Calculated properties

compound & space group & system & theory & remark & result \\
\hline
ordered Ta$_{0.5}$Nb$_{0.5}$N & P$\bar{6}$m2 & - & GGA-PBE & - & DOS near E$_{F}$ (about ±0.2 eV) 0.074 states/eV per atom \\
InScNP & P3m1 & (0001) plane strained biaxially by +0.75% & PET-OMAD-S (machine-learned potential) & - & volume 19.3 Å^3/atom \\
rhombohedral perovskite cesium triiodogermanate & - & - & PBEsol+D3 & doubtful: this method may have relaxed the cell to another structure than the given one & stiffness matrix element C33 36.73 GPa; stiffness matrix element C44 17.71 GPa; Poisson's ratio from the Hill-averaged bulk and shear moduli 0.252; longitudinal wave velocity of the polycrystalline aggregate 2.981 km/s; speed of sound (shear waves, polycrystal) 1.718 km/s; Debye temperature Θ$_{D}$ from the average sound velocity 166.5 K \\
Ti4GaAl3 & Pmmm & - & MACE-MPA-0 (machine-learned potential) & - & E$_{f}$ -0.43 eV/atom \\
GeSi$_{2}$N$_{4}$ & P2$_{1}$/m & (001) plane strained biaxially by -2.4% & PET-MAD-S 1.6 (machine-learned potential) & - & volume 10.7 Å^3/atom \\
WZ aluminium arsenide & - & +3.6% (10$\bar{1}$0) biaxial strain, out-of-plane dimension fixed & GFN1-xTB (tight binding) & - & strain energy 24.95 meV atom⁻¹; mean biaxial stress (tension positive) 4.667 GPa \\
WMo5 & C2/m & +1% biaxial strain in the (100) plane & EAM (force field) & - & strain energy 4.594 meV atom⁻¹; mean biaxial stress (tension positive) 4.643 GPa \\
LiCu2 & P6/mmm & - & GGA-PBEsol & - & theoretical density 6.069 g/cm3; average nearest-neighbor distance 2.417 Å; length of lattice vector a 4.179 Å; c lattice constant 2.425 Å; ⟨d⟩ from the Li site to its 12 NNs 2.654 Å \\